First-principles data

GaAlP2 (space group P-4m2), -1% biaxial strain in the (001) plane
functional: DFT-PBEsol
remark: doubtful
mean in-plane stress, positive in tension: -1.518 GPa